DFT results

MoHg₃O₄ [C2/c] by derived from perturbation theory for the dielectric response (r²SCAN) -> in-plane birefringence 1.112